formula, symmetry, case, functional, result
HfNbTi2O8, Cm, "+1.5% biaxial strain in the (001) plane, other dimensions held", PBEsol, strain energy Es 6.864 meV per atom; direction-averaged in-plane stress σip (positive for tension) 5.842 GPa
PdAuSn8, C222, +3.38% shear strain between [001] and [100], PET-OMAD-S (machine-learned potential), strain energy Es 3.066 meV per atom; τ 1.198 GPa
Cd4Zn2SSe5, P3m1, -1% biaxial strain in the (0001) plane, Stillinger-Weber (force field), strain energy Es 2.073 meV per atom; direction-averaged in-plane stress σip (positive for tension) -1.322 GPa
CaIn2Si2, P4mm, +1% biaxial strain in the (001) plane, PBE+D3, strain energy Es 1.613 meV per atom; direction-averaged in-plane stress σip (positive for tension) 0.943 GPa
MgZnSiO4, Imma, +2.4% uniaxial strain along [001], PBEsol, strain energy Es 3.430 meV per atom; uniaxial stress σ (positive in tension) 4.900 GPa
AuAg2In3, Amm2, "+2% uniaxial strain along [100], other dimensions held", SevenNet-0 (machine-learned potential), strain energy Es 2.668 meV per atom; uniaxial stress σ (positive in tension) 1.921 GPa
3C-silicon carbide, F-43m, "-3% biaxial strain in the (001) plane, other dimensions held", EDIP (force field), strain energy Es 32.26 meV per atom; direction-averaged in-plane stress σip (positive for tension) -17.39 GPa
Ga3Al5As8, P3m1, +2.4% biaxial strain in the (11-20) plane, GFN1-xTB (tight binding), strain energy Es 9.559 meV per atom; direction-averaged in-plane stress σip (positive for tension) 2.781 GPa
La2SSe2, P-6m2, -1% biaxial strain in the (10-10) plane, PET-OMat-S+D3(BJ) (machine-learned potential), strain energy Es 1.493 meV per atom; direction-averaged in-plane stress σip (positive for tension) -0.715 GPa
ordered PbZr0.5Ti0.5O3, Amm2, -0.75% biaxial strain in the (001) plane, PBE, strain energy Es 0.253 meV per atom; direction-averaged in-plane stress σip (positive for tension) -0.438 GPa
rhombohedral BaTiO3, R3m, +0.8% biaxial strain in the (10-10) plane, CHGNet 0.3.0+D3(BJ) (machine-learned potential), strain energy Es 0.508 meV per atom; direction-averaged in-plane stress σip (positive for tension) 0.657 GPa
Tl2BiSbS4, C2/m, +4.5% shear strain between [100] and [010], PBEsol, strain energy Es 6.115 meV per atom; τ 1.708 GPa